Computed values

Within DFT-r2SCAN, Al15Th8Zn (R-3m, rhombohedral) is found to have a lattice constant a of 11.36 Å and a lattice constant c of 13.88 Å.
Within DFT (LDA), a (11-20)-oriented AgIn surface (P-6m2, hexagonal) (9.5 Å film) is found to have a work function of 4.1 eV.